DFT results

gaseous LaCl, name: lanthanum monochloride | r²SCAN-D4//ωB97X-D3(BJ) (remark: a ground state's spin is unsure; not a one-electron transition, so may not be a spectrum's first strong band) | first vertical ionization energy 5.74 eV
gaseous SbF4, name: antimony tetrafluoride | r²SCAN-D4//ωB97X-D3(BJ) (remark: not checked against measurements) | first vertical ionization energy 11.32 eV | AIE 10.04 eV | EA_vert 3.46 eV | EA (adiabatic) 4.46 eV | VDE (anion) 5.02 eV
gaseous AlMe2Ph, name: dimethyl(phenyl)aluminium | PBE0-D3(BJ)//ωB97X-D3(BJ) (remark: not checked against measurements) | first vertical ionization energy 8.94 eV | AIE 8.44 eV | EA (adiabatic) 0.23 eV | VDE (anion) 0.94 eV
gaseous Ir(O)H2, name: dihydridooxoiridium | B2GP-PLYP-D3(BJ)//ωB97X-D3(BJ) (remark: not checked against measurements) | first vertical ionization energy 9.75 eV | AIE 9.17 eV | EA_vert 1.96 eV | EA (adiabatic) 2.18 eV | VDE (anion) 2.36 eV
gaseous SiFBr2I, name: dibromofluoroiodosilane | B2GP-PLYP-D3(BJ)//ωB97X-D3(BJ) | first vertical ionization energy 10.11 eV | AIE 9.84 eV
gaseous Fe(allyl), name: (allyl)iron | PBE0-D3(BJ)//ωB97X-D3(BJ) (remark: not checked against measurements; a ground state's spin is unsure) | first vertical ionization energy 6.71 eV | AIE 6.63 eV | EA_vert 0.65 eV | EA (adiabatic) 0.77 eV
gaseous HfF2Cl2, name: dichlorodifluorohafnium | CCSD(T)//ωB97X-D3(BJ) (remark: not checked against measurements) | first vertical ionization energy 12.37 eV | AIE 11.68 eV | EA (adiabatic) 0.83 eV | VDE (anion) 2.29 eV
gaseous Sr(C5Me5)2, name: bis(pentamethylcyclopentadienyl)strontium | r²SCAN-D4//ωB97X-D3(BJ) (remark: not checked against measurements) | first vertical ionization energy 6.15 eV | AIE 6.17 eV | EA_vert 0.23 eV
gaseous AlMe2(nPr), name: dimethyl(propyl)aluminium | CCSD(T)//ωB97X-D3(BJ) | first vertical ionization energy 9.31 eV | AIE 8.37 eV
gaseous SiMe(OEt)3, name: triethoxy(methyl)silane | B2GP-PLYP-D3(BJ)//ωB97X-D3(BJ) (remark: not checked against measurements) | first vertical ionization energy 9.85 eV | AIE 9.36 eV
gaseous dmp, name: 3-dimethylaminopropyl radical | ωB97M-V//ωB97X-D3(BJ) (remark: not checked against measurements) | first vertical ionization energy 7.97 eV | adiabatic ionization potential with rearrangement of the cation 4.93 eV | VDE (anion) 0.49 eV
gaseous GeH3I, name: iodogermane | PBE0-D3(BJ)//ωB97X-D3(BJ) | first vertical ionization energy 9.49 eV
gaseous InCl2(OMe), name: dichloro(methoxo)indium | ωB97M-V//ωB97X-D3(BJ) (remark: not checked against measurements) | first vertical ionization energy 10.37 eV | AIE 9.50 eV | EA_vert 0.77 eV | EA (adiabatic) 2.11 eV | VDE (anion) 3.36 eV
gaseous SbCl2(NMe2), name: dichloro(dimethylamido)antimony | ωB97M-V//ωB97X-D3(BJ) (remark: not checked against measurements) | first vertical ionization energy 8.81 eV | AIE 8.13 eV | EA (adiabatic) 1.47 eV | VDE (anion) 3.05 eV
gaseous InMe2(acac), name: (acetylacetonato)dimethylindium | B2GP-PLYP-D3(BJ)//ωB97X-D3(BJ) (remark: not checked against measurements) | first vertical ionization energy 8.42 eV | AIE 7.93 eV | EA (adiabatic) 0.12 eV | VDE (anion) 0.50 eV
gaseous ScCl3(NCMe), name: (acetonitrile)trichloroscandium | r²SCAN-D4//ωB97X-D3(BJ) (remark: not checked against measurements) | first vertical ionization energy 9.83 eV | AIE 9.53 eV | EA_vert 0.55 eV | EA (adiabatic) 1.52 eV | VDE (anion) 2.93 eV